Q: What does r2SCAN+U give for FeF3 [#74]?
A: The density ρ is 3.49 g/cm3.
Experiment gives FeF3 (hexagonal) a density of 3.52 g/cm³.

Q: What does DFT (r2SCAN) give for AgTeAt [#76]?
A: The density ρ is 6.77 g/cm3.

Task: estimate the r2SCAN+U result for Na3Li5Fe4O12 [#5].
Answer: density ρ 3.79 g/cm3 and E_compound − E_competing phases 24 meV per atom

Q: What does r2SCAN+rVV10 give for HP-RbB3O5?
A: The density ρ is 3.45 g/cm3 and the cohesive energy E_c is 6.39 eV per atom.

Q: What does r2SCAN+rVV10 give for CsCd2Se3 [Cm] (no spin)?
A: The density ρ is 5.03 g/cm3 and the cohesive energy E_c is 2.78 eV per atom.

Task: estimate the r2SCAN+rVV10 result for EuPO3 [#149].
Answer: density ρ 4.93 g/cm3 and cohesive energy E_c 5.76 eV per atom

Q: What does r2SCAN+rVV10 give for ZrTiN2I2 [#59] (no spin)?
A: The density ρ is 5.18 g/cm3 and the cohesive energy E_c is 5.41 eV per atom.

Q: What does DFT (r2SCAN) give for Y2MnCo3 [Pmna]?
A: The density ρ is 6.98 g/cm3, the cohesive energy E_c is 4.38 eV per atom and the D(E_F) is 0.57 per eV per atom.

Q: What does r2SCAN+U give for La3PrFe4O12 [#6]?
A: The density ρ is 6.63 g/cm3 and the E_compound − E_competing phases is 0 meV per atom.

Q: What does DFT-PBE give for MoFeP [#62]?
A: The density ρ is 8.34 g/cm3, the E_compound − E_competing phases is -138 meV per atom, the cohesive energy E_c is 5.51 eV per atom and the D(E_F) is 0.93 per eV per atom.

Task: estimate the DFT-PBE result for CsK2Cu3As2 [#166].
Answer: density ρ 4.24 g/cm3 and cohesive energy E_c 2.69 eV per atom

Q: What does DFT (r2SCAN) give for Tl5BiO4 [P1]?
A: The density ρ is 8.55 g/cm3, the E_compound − E_competing phases is 51 meV per atom and the cohesive energy E_c is 3.17 eV per atom.